Task: estimate the LDA result for a parallel bilayer of GaSe-type GaTe in AbbA AbbA stacking (sites lettered from the bottom, anions in capitals) (remark: not checked against measurements).
Answer: total energy relative to the AbbA BccB-stacked bilayer 80.95 meV per unit cell and distance from the top atomic plane of the lower layer to the bottom atomic plane of the upper layer 4.182 Å